Calculated properties

| Compound | Space group | Method | Result |
|---|---|---|---|
| Ge2InSbTe6 | R3 | r2SCAN+rVV10 | density 5.93 g/cm³; energy above competing phases -3 meV/atom; cohesive energy 3.05 eV/atom |
| InN4Ti5 | P63/mmc | r²SCAN | energy of formation -1.65 eV per atom |
| Li3Cu | Pnma | r²SCAN | shear modulus 9 GPa; Young's modulus 24 GPa |
| B2BeO6Si | Fdd2 | DD-r2SCANH | excess of the least direct gap over the band gap by DD-r2SCANH 0.08 eV |